interstitial Ni in amorphous GeS2, charge state +2, averaged over the lowest-energy site in each cell by r2SCAN (remark: this method missed its lab check; a learned potential made the glass; the guest binds to a flaw of the glass in some cells) => shortest interatomic distance from Ni 2.16 Å